First-principles data

When hexagonal VN(11-20) in P63mc (4.5 Å film) is calculated with DFT-PBEsol, the DOS near EF (about ±0.2 eV) is 0.676 states/eV per atom.

When a (010) film of GaAl2N3 (about 14 Å thick ({110} on the underlying cubic axes), with Sc for the outermost Al) is calculated with DFT-PBEsol, the electron affinity (EA) is 1.94 eV.

When neutral interstitial N (N_i) in monoclinic HfZrH4 in C2/m (24-atom cell) is calculated with RPBE, the DOS near EF (about ±0.4 eV) is 0.278 states/eV per atom.

When rhombohedral PbSnSSe(11-20) in R3m (6.3 Å film) is calculated with DFT-PBEsol, the mean distance to the closest neighbouring atom is 2.641 Å, the vertical distance between the film's topmost and bottommost nuclei is 4.121 Å and the min. internuclear distance is 2.423 Å.